Computed values

crystal & theory & remark & log₁₀ of the forward rate constant k$_{f}$ (s⁻¹) at 200 °C & log₁₀ of the forward rate constant k$_{f}$ (s⁻¹) at 300 °C & log₁₀ of the forward rate constant k$_{f}$ (s⁻¹) at 400 °C & log10 of the reverse rate constant in s⁻¹ at 300 °C, per site at unit coverages \\
\hline
conversion of the ring species cyclo[CCH$_{2}$CH$_{2}$CHCHCH$_{2}$CH$_{2}$CH]* to cyclo[CCCH$_{2}$CH$_{2}$CHCHCH$_{2}$CH$_{2}$]* with release of H* onto Ru(0001) & harmonic transition-state theory on rev-vdW-DF2 & this method missed its lab check on barriers & 13.0 & 13.1 & 13.1 & 7.4 \\
the reaction CF2* → CF* + F* on Rh(111) & harmonic transition-state theory on rev-vdW-DF2 & this method missed its lab check on barriers & 9.0 & 9.7 & 10.2 & 3.3 \\